Computed values

According to rev-vdW-DF2//r²SCAN+rVV10, bis(ethylcyclopentadienyl)ruthenium adsorbed on a full inhibitor layer of acetic acid (bound by AcOH + NH2* → C2H3O2* + NH3; 4.3 per nm²) on a-Si3N4 with an areal density of 4.3 per nm² for NH2 and 4.3 per nm² for NH (A = 1.16 nm² per cell) (remark: not checked against measurements; one patch of a glass that a learned potential made; the slab has a lower form) has a molecular adsorption energy (negative if bound) of -0.68 eV.
At the rev-vdW-DF2//r²SCAN+rVV10 level, MoOCl4 adsorbed on a full inhibitor layer of acetic acid (bound by AcOH + OH* → C2H3O2* + H2O; 5.4 per nm²) on amorphous Al2O3 with 7.2 OH per 100 Å² of surface (A = 1.11 nm² per cell) (remark: not checked against measurements; one patch of a glass that a learned potential made; the reference layer relaxed to a lower form; the slab has a lower form) shows a molecular adsorption energy (negative if bound) of -0.70 eV.
According to rev-vdW-DF2//r²SCAN+rVV10, tetrakis(dimethylamido)hafnium adsorbed on a full inhibitor layer of pyridine (bound by pyridine + H* → C5H6N*; 1.4 per nm²) on amorphous TiO2 with 4.1 OH per nm² (1.46 nm² cell) (remark: not checked against measurements; one patch of a glass that a learned potential made; the reference layer relaxed to a lower form) has a molecular adsorption energy (negative if bound) of -1.44 eV.
At the optB88-vdW//r²SCAN+rVV10 level, 1-hexene adsorbed on clean Ru(0001) (A = 1.01 nm² per cell) (remark: not checked against measurements) shows a molecular adsorption energy (negative if bound) of -1.66 eV.
At the rev-vdW-DF2//r²SCAN+rVV10 level, tetrakis(tert-butoxo)hafnium adsorbed on Mo native oxide, modeled as a-MoO3 with 4.1 OH/nm² (A = 1.46 nm² per cell) (remark: not checked against measurements; one patch of a glass that a learned potential made) shows a molecular adsorption energy (negative if bound) of -1.07 eV.
At the r²SCAN+rVV10 level, pentakis(dimethylamido)tantalum adsorbed on a full inhibitor layer of (dimethylamino)trimethylsilane (bound by SiMe3(NMe2) → SiC5H14N* + ½ H2; 2.0 per nm²), less one molecule per cell, on clean W(110) (A = 1.48 nm² per cell) (remark: not checked against measurements; its electronic state is in doubt) shows a molecular adsorption energy (negative if bound) of -1.33 eV.
At the r²SCAN+rVV10 level, TaCl5 adsorbed on a full inhibitor layer of (dimethylamino)trimethylsilane (bound by SiMe3(NMe2) → SiC5H14N* + ½ H2; 2.0 per nm²), less one molecule per cell, on clean Mo(110) (A = 1.54 nm² per cell) (remark: not checked against measurements) shows a molecular adsorption energy (negative if bound) of -4.93 eV.
According to RPBE//r²SCAN+rVV10, butylamine adsorbed on TiN(100) (clean surface) (A = 1.16 nm² per cell) (remark: not checked against measurements) has a molecular adsorption energy (negative if bound) of -0.04 eV.
At the optB88-vdW//r²SCAN+rVV10 level, Mo(CO)6 adsorbed on a full inhibitor layer of butyltrihydroxysilane (bound by Si(nBu)(OH)3 + H* → SiC4H11O2* + H2O; 2.8 per nm²), less one molecule per cell, on amorphous SiO2 with 4.1 OH per 100 Å² of surface (A = 1.45 nm² per cell) (remark: not checked against measurements; one patch of a glass that a learned potential made; the slab has a lower form) shows a molecular adsorption energy (negative if bound) of -1.04 eV.
At the rev-vdW-DF2//r²SCAN+rVV10 level, HfCl4 adsorbed on a full inhibitor layer of iodoethane (bound by EtI → C2H5* + I*; 1.7 per nm²) on amorphous HfO2 with 6.7 OH per 100 Å² of surface (A = 1.19 nm² per cell) (remark: not checked against measurements; includes a rearrangement of the surface; one patch of a glass that a learned potential made) shows a molecular adsorption energy (negative if bound) of -1.39 eV.
According to optB88-vdW//r²SCAN+rVV10, tetrakis(dimethylamido)hafnium adsorbed on a full inhibitor layer of acetic acid (bound by AcOH → C2H3O2* + ½ H2; 6.7 per nm²) on clean Cu(111) (A = 1.48 nm² per cell) (remark: not checked against measurements) has a molecular adsorption energy (negative if bound) of -0.75 eV.
At the r²SCAN+rVV10 level, HfCl4 adsorbed on a full inhibitor layer of trimethoxy(propyl)silane (bound by Si(nPr)(OMe)3 → SiC6H15O3* + ½ H2; 1.8 per nm²) on clean Pt(111) (A = 1.67 nm² per cell) (remark: not checked against measurements) shows a molecular adsorption energy (negative if bound) of -1.38 eV.
According to rev-vdW-DF2//r²SCAN+rVV10, HfCl4 adsorbed on a full inhibitor layer of acetylacetone (enol) (bound by Hacac + OH* → C5H7O2* + H2O; 2.8 per nm²) on Cu2O(100) with a bridging OH density of 5.6 nm⁻², as a model of the native oxide on Cu (A = 1.43 nm² per cell) (remark: not checked against measurements) has a molecular adsorption energy (negative if bound) of -0.29 eV.